Calculated properties

When Pd adatom at a close-packed Rh(100) step is calculated with RPBE (remark: the same calculation in r2SCAN+rVV10 missed its lab check on metal adatoms), the atomic adsorption energy at the ascending step edge, relative to the free atom (negative if bound) is -3.360 eV.
We ran r2SCAN+rVV10 on a single Mg atom adsorbed at the B step edge (triangular microfacet) of Hf(0001) (remark: this method missed its lab check on metal adatoms; the slab's magnetism may be an artefact) and found that its atomic adsorption energy at the ascending step edge, relative to the free atom (negative if bound) is -2.484 eV.
We ran PBEsol on a single Sb adatom at a B step (with a triangular microfacet) of Ru(0001) (remark: not checked against measurements) and found that its atomic adsorption energy at the ascending step edge, relative to the free atom (negative if bound) is -5.593 eV.
When the Au monomer at an A step (square microfacet) on Pt(111) is calculated with RPBE (remark: the same calculation in r2SCAN+rVV10 missed its lab check on metal adatoms), the atomic adsorption energy at the ascending step edge, relative to the free atom (negative if bound) is -2.753 eV.
We ran RPBE on the Mn monomer at an A step (square microfacet) on Mg(0001) (remark: the same calculation in r2SCAN+rVV10 missed its lab check on metal adatoms; the adatom is metastable, as it's lower once it enters or rearranges the surface) and found that its atomic adsorption energy at the ascending step edge, relative to the free atom (negative if bound) is -1.965 eV.
We ran RPBE on a single Pt atom adsorbed at the B step edge (triangular microfacet) of Ti(0001) (remark: the same calculation in r2SCAN+rVV10 missed its lab check on metal adatoms) and found that its atomic adsorption energy at the ascending step edge, relative to the free atom (negative if bound) is -6.831 eV.
We ran PBEsol on Zn adatom at a close-packed Ag(100) step (remark: the same calculation in r2SCAN+rVV10 missed its lab check on metal adatoms) and found that its atomic adsorption energy at the ascending step edge, relative to the free atom (negative if bound) is -1.655 eV.
When the Bi monomer at an A step (square microfacet) on Co(0001) is calculated with RPBE (remark: the same calculation in r2SCAN+rVV10 missed its lab check on metal adatoms), the atomic adsorption energy at the ascending step edge, relative to the free atom (negative if bound) is -3.585 eV.